Calculated properties

Within LC-ωPBE, neutral interstitial titanium (Ti_i) in Rb2LiTiCl6 [P-3m1] (30-atom host supercell) (remark: doubtful) is found to have a theoretical widest band gap in the vicinity of the Fermi level of 5.264 eV.
Within DFT-r2SCAN, AuIn [Cmcm] is found to have a density of states within about 0.2 eV of the Fermi energy of 0.291 states/eV per atom and a mean magnitude of the group velocity on the Fermi surface of 11.71 10⁵ m/s.
Within optB88-vdW, CdS (101) [P4_2/mnm] (film thickness 10.7 Å) (remark: doubtful: it includes the strain energy of another functional's geometry) is found to have a γ_surf of 0.53 J/m2.
BaGa2O4 [P6_322] was studied in DFT-PBEsol, where its E_form equals -2.25 eV atom⁻¹.
Within DFT-PBEsol, copper incorporated on the iron sublattice (CuFe) in Sr2FeNiO6 [Fm-3m] (sublattice concentration 1/4) is found to have a density of states within about 0.4 eV of the Fermi energy of 0.647 states/eV per atom and a maximum site-projected spin moment of 2.453 μB.
Within LAK, AlNb2W5 [Pm] is found to have a density of states within about 0.4 eV of the Fermi energy of 0.570 states/eV per atom.
InPS2Se2 [P1] was studied in DD-RSH-CAM, where its theoretical widest band gap in the vicinity of the Fermi level equals 3.562 eV and its theoretical occupied-unoccupied gap equals 3.562 eV.
Within DFT-HSE06, a neutral iridium monovacancy (VIr) in Nb8Ir [Fmmm] (supercell of 36 atoms, under niobium-rich conditions) (remark: doubtful: it includes the strain energy of another functional's geometry) is found to have a formation energy E_f of 3.49 eV.
LaNiCu2 (11-20) [R3m] (film thickness 8.2 Å) was studied in DFT-r2SCAN, where its γ_surf equals 1.33 J/m2.
Within DFT-HSE06, neutral interstitial tellurium (Te_i) in HgZnTe2 [C222] (24-atom host supercell) (remark: doubtful: the cell may not be fully relaxed) is found to have a theoretical occupied-unoccupied gap of 0.166 eV.
TaWS2Se2 [Cm] was studied in TM, where its density of states within about 0.2 eV of the Fermi energy equals 0.449 states/eV per atom.
Within r2SCAN+D3(BJ), scandium incorporated on the molybdenum sublattice (Sc_Mo) (site 1 of 2) in Mo2V2S7Se [P3m1] (sublattice concentration 1/6) (remark: doubtful: it includes the strain energy of another functional's geometry) is found to have a substitution energy E_sub of 0.02 eV.